We ran r2SCAN on SrNiAg [#11] (remark: the magnetic order is undecided) and found that its largest atomic magnetic moment is 0.81 μB, its magnetic polarization J is 0.09 T, its abs(P(E<sub>F</sub>)) is 37 % and its energy gain of the FM state over the most stable alternative spin configuration is 0.0 meV per magnetic atom.

We ran r2SCAN on V<sub>5</sub>Sn<sub>2</sub>Sb [#140] and found that its formation energy per atom is -0.04 eV/atom.

We ran r2SCAN+D4 on NbVSe<sub>6</sub> [#11] and found that its largest atomic magnetic moment is 0.93 μB, its magnetic polarization J is 0.00 T, its abs(P(E<sub>F</sub>)) is 0.00 % and its energy gain of the FM state over the most stable alternative spin configuration is -37 meV per magnetic atom.

When CaMnN<sub>2</sub> [#14] is calculated with PBEsol (remark: the magnetic order is undecided), the largest atomic magnetic moment is 0.35 μB, the magnetic polarization J is 0.00 T, the abs(P(E<sub>F</sub>)) is 0.00 % and the energy gain of the FM state over the most stable alternative spin configuration is 0.0 meV per magnetic atom.